| Crystal | Case | Functional | Remark | Result |
|---|---|---|---|---|
| bare NiAl(110) | ordered monolayer of the carboxylic acid C8H8O2 (R-COOH → RCOO* + ½ H2, R = benzyl), 3.46 molecules per nm², 2 per cell | optB88-vdW on rev-vdW-DF2 geometries | not checked against measurements | energy of reaction per attached molecule starting from the unfunctionalised substrate and the gas (negative if downhill) -2.25 eV |
| bare tetragonal SrTiO3(001), SrO-ended | ordered monolayer of the thiol C12H26S (R-SH → RS* + H*, R = dodecyl, H* on a surface anion), molecular coverage 4.95 nm⁻², 3 per periodic cell | optB88-vdW on rev-vdW-DF2 geometries | not checked against measurements; protons moved, so the layer isn't quite the equation's product | energy of reaction per attached molecule starting from the unfunctionalised substrate and the gas (negative if downhill) -2.56 eV |
| clean rutile TiO2(110) slab | ordered monolayer of the phosphonic acid C11H23O3P (R-PO(OH)2 → RPO3H* + H*, R = undec-10-enyl, H* on a surface anion), molecular coverage 5.23 nm⁻², 2 per periodic cell | optB88-vdW on rev-vdW-DF2 geometries | not checked against measurements; sensitive to the slab's thickness; not every molecule is bonded to the surface; protons moved, so the layer isn't quite the equation's product | energy of reaction per attached molecule starting from the unfunctionalised substrate and the gas (negative if downhill) -3.17 eV |
| bare Al(111) | ordered monolayer of the phosphonic acid C6H7O3P (R-PO(OH)2 → RPO3* + H2, R = phenyl), 4.15 molecules per nm², 2 per cell | r²SCAN+rVV10 on rev-vdW-DF2 geometries | not checked against measurements; a thicker slab binds a little more weakly | energy of reaction per attached molecule starting from the unfunctionalised substrate and the gas (negative if downhill) -3.68 eV |
| bare Pt(111) | ordered monolayer of the phosphonic acid C12H27O3P (R-PO(OH)2 → RPO3* + H2, R = dodecyl), 4.28 molecules per nm², 2 per cell | rev-vdW-DF2 | not checked against measurements | energy of reaction per attached molecule starting from the unfunctionalised substrate and the gas (negative if downhill) -0.79 eV; areal reaction energy ΔE/A (uncoated surface and gas as reference, ΔE < 0 favorable) -3.4 eV/nm²; WF of the uncoated surface 5.99 eV |
| (100) face of bare copper | ordered monolayer of the carboxylic acid C7HF5O2 (R-COOH → RCOO* + ½ H2, R = pentafluorophenyl), molecular coverage 3.16 nm⁻², 2 per periodic cell | r²SCAN+rVV10 on rev-vdW-DF2 geometries | not checked against measurements | energy of reaction per attached molecule starting from the unfunctionalised substrate and the gas (negative if downhill) -1.74 eV; WF of the uncoated surface 4.65 eV |
| clean RuO2(110) surface | ordered monolayer of the carboxylic acid C5H10O2 (R-COOH → RCOO* + H*, R = butyl, H* on a surface anion), molecular coverage 5.1 nm⁻², 2 per periodic cell | BEEF-vdW on rev-vdW-DF2 geometries | not checked against measurements; r2SCAN+rVV10's magnetism here may be an artefact; not every molecule is bonded to the surface; protons moved, so the layer isn't quite the equation's product; without spin, though the layer may be magnetic | energy of reaction per attached molecule starting from the unfunctionalised substrate and the gas (negative if downhill) -1.68 eV |
| Si(111), with one OH on each top Si atom | ordered monolayer of the silanetriol C4H12O3Si (O-H* + R-Si(OH)3 → O-Si(OH)2R* + H2O, R = butyl), 3.13 molecules per nm², 2 per cell | r²SCAN+rVV10 on rev-vdW-DF2 geometries | not checked against measurements; the silanes aren't cross-linked | energy of reaction per attached molecule starting from the unfunctionalised substrate and the gas (negative if downhill) -1.20 eV |
| (111) face of bare iridium | ordered monolayer of the carboxylic acid C13H26O2 (R-COOH → RCOO* + ½ H2, R = dodecyl), molecular coverage 5.24 nm⁻², 1 per periodic cell | rev-vdW-DF2 | not checked against measurements; a thicker slab probably binds a little more strongly | energy of reaction per attached molecule starting from the unfunctionalised substrate and the gas (negative if downhill) -1.64 eV; areal reaction energy ΔE/A (uncoated surface and gas as reference, ΔE < 0 favorable) -8.6 eV/nm² |
| clean RuAl(110) surface | ordered monolayer of the phosphonic acid C11H23O3P (R-PO(OH)2 → RPO3H* + ½ H2, R = undec-10-enyl), molecular coverage 3.19 nm⁻², 2 per periodic cell | rev-vdW-DF2 | not checked against measurements; r2SCAN+rVV10's magnetism here may be an artefact | energy of reaction per attached molecule starting from the unfunctionalised substrate and the gas (negative if downhill) -2.79 eV; areal reaction energy ΔE/A (uncoated surface and gas as reference, ΔE < 0 favorable) -8.9 eV/nm²; WF of the uncoated surface 4.97 eV |
| (111) face of bare silver | ordered monolayer of the sulfonic acid C6H6O3S (R-SO3H → RSO3* + ½ H2, R = phenyl), molecular coverage 4.63 nm⁻², 2 per periodic cell | optB88-vdW on rev-vdW-DF2 geometries | not checked against measurements | energy of reaction per attached molecule starting from the unfunctionalised substrate and the gas (negative if downhill) -1.49 eV |
| clean AlN(10-10) surface | ordered monolayer of the phosphonic acid C10H6F17O3P (R-PO(OH)2 → RPO3H* + H*, R = 1H,1H,2H,2H-perfluorodecyl, H* on a surface anion), molecular coverage 2.16 nm⁻², 1 per periodic cell | BEEF-vdW on rev-vdW-DF2 geometries | not checked against measurements; protons moved, so the layer isn't quite the equation's product | energy of reaction per attached molecule starting from the unfunctionalised substrate and the gas (negative if downhill) -6.98 eV |
| (111) face of bare nickel | ordered monolayer of the thiol C6H6S (R-SH → RS* + ½ H2, R = phenyl), molecular coverage 4.81 nm⁻², 2 per periodic cell | optB88-vdW on rev-vdW-DF2 geometries | not checked against measurements | energy of reaction per attached molecule starting from the unfunctionalised substrate and the gas (negative if downhill) -1.96 eV |
| (111) face of bare rhodium | ordered monolayer of the phosphonic acid C11H25O4P (R-PO(OH)2 → RPO3H* + ½ H2, R = 11-hydroxyundecyl), molecular coverage 3.22 nm⁻², 1 per periodic cell | r²SCAN+rVV10 on rev-vdW-DF2 geometries | not checked against measurements | energy of reaction per attached molecule starting from the unfunctionalised substrate and the gas (negative if downhill) -2.66 eV; WF of the uncoated surface 5.26 eV |
| bare Ta(110) | ordered monolayer of the alkyne C14H26 (R-C≡CH → RCC* + ½ H2, R = dodecyl), 4.35 molecules per nm², 1 per cell | optB88-vdW on rev-vdW-DF2 geometries | not checked against measurements | energy of reaction per attached molecule starting from the unfunctionalised substrate and the gas (negative if downhill) -5.09 eV |
| bare Au(111) | ordered monolayer of the sulfonic acid C8H18O3S (R-SO3H → RSO3* + ½ H2, R = octyl), 4.58 molecules per nm², 1 per cell | r²SCAN+rVV10 on rev-vdW-DF2 geometries | not checked against measurements; without the herringbone reconstruction | energy of reaction per attached molecule starting from the unfunctionalised substrate and the gas (negative if downhill) -0.93 eV; WF of the uncoated surface 5.25 eV |
| bare hexagonal La2O3(0001) | ordered monolayer of the thiol C8H18S (R-SH → RS* + H*, R = octyl, H* on a surface anion), 4.99 molecules per nm², 2 per cell | rev-vdW-DF2 | not checked against measurements; includes a rearrangement of the surface | energy of reaction per attached molecule starting from the unfunctionalised substrate and the gas (negative if downhill) -1.41 eV; areal reaction energy ΔE/A (uncoated surface and gas as reference, ΔE < 0 favorable) -7.0 eV/nm² |
| uncovered (10-10) surface of hexagonal wurtzite-type ZnO | ordered monolayer of the phosphonic acid C12H11O3P (R-PO(OH)2 → RPO3H* + H*, R = biphenyl-4-yl, H* on a surface anion), molecular coverage 3.98 nm⁻², 2 per periodic cell | rev-vdW-DF2 | not checked against measurements; protons moved, so the layer isn't quite the equation's product | energy of reaction per attached molecule starting from the unfunctionalised substrate and the gas (negative if downhill) -3.55 eV; areal reaction energy ΔE/A (uncoated surface and gas as reference, ΔE < 0 favorable) -14.1 eV/nm² |
| bare WC(0001), ending in W | ordered monolayer of the amine C18H39N (R-NH2 → RNH2*, R = octadecyl), 4.55 molecules per nm², 1 per cell | BEEF-vdW on rev-vdW-DF2 geometries | not checked against measurements | energy of reaction per attached molecule starting from the unfunctionalised substrate and the gas (negative if downhill) -1.84 eV; WF of the uncoated surface 5.09 eV |
| clean GaN(10-10) surface | ordered monolayer of the phosphonic acid C12H11O3P (R-PO(OH)2 → RPO3H* + H*, R = biphenyl-4-yl, H* on a surface anion), molecular coverage 2.43 nm⁻², 2 per periodic cell | r²SCAN+rVV10 on rev-vdW-DF2 geometries | not checked against measurements; protons moved, so the layer isn't quite the equation's product | energy of reaction per attached molecule starting from the unfunctionalised substrate and the gas (negative if downhill) -5.96 eV |
| clean rutile SnO2(110) slab | ordered monolayer of the phosphonic acid C12H27O3P (R-PO(OH)2 → RPO3H* + H*, R = dodecyl, H* on a surface anion), molecular coverage 3.11 nm⁻², 2 per periodic cell | rev-vdW-DF2 | not checked against measurements; sensitive to the slab's thickness; a proton has passed between the heads, so the equation gives their average form | energy of reaction per attached molecule starting from the unfunctionalised substrate and the gas (negative if downhill) -4.17 eV; areal reaction energy ΔE/A (uncoated surface and gas as reference, ΔE < 0 favorable) -12.9 eV/nm² |
| bare β-Ga2O3(010) | ordered monolayer of the amine C12H27N (R-NH2 → RNH2*, R = dodecyl), 4.37 molecules per nm², 3 per cell | optB88-vdW on rev-vdW-DF2 geometries | not checked against measurements; the uncoated surface has a lower, rebuilt form; includes a rearrangement of the surface | energy of reaction per attached molecule starting from the unfunctionalised substrate and the gas (negative if downhill) -2.94 eV |